Calculated properties

r²SCAN molecular dynamics gives one impact of a neutral 25 eV Ar atom on clean Ge(100) surface with the p(2×2) buckled-dimer reconstruction (straight down the normal, aimed 1.00 Å off the Ge atom sitting 1.6 Å below the top and 1.57 Å off the Ge atom sitting 3.0 Å below the top, slab at 0 K, depth measured downward from the host's highest atom, negative above) (remark: one trajectory, not a mean) a nearest-neighbor distance dNN of the projectile at 41.8 fs of 2.12 Å, a nearest-neighbor distance dNN of the projectile at 82.2 fs of 1.79 Å, a nearest-neighbor distance dNN of the projectile at 165.6 fs of 2.95 Å, a nearest-neighbor distance dNN of the projectile at 228.6 fs of 2.98 Å and a nearest-neighbor distance dNN of the projectile at 300.6 fs of 4.22 Å.